DFT results

## rhombohedral TeO3 (R-3c), -1.5% equibiaxial strain in (11-20)
G0W0+BSE results
refractive index at 589 nm including excitonic effects: 2.076

## rhombohedral In3Ga2AsSb4 (R3m), under uniaxial strain of -2.25% in the [0001] direction, other dimensions fixed
hybrid DFT (HSE06) results
theoretical band-gap energy: 0.3 eV

## Zn4Al (Cmmm)
r2SCAN+D4+SOC results
N(E) within ~0.2 eV of EF: 0.244 states/eV per atom

## orthorhombic Y2ScInN4 (Pmmm)
AK13 results
me*: 0.29 m₀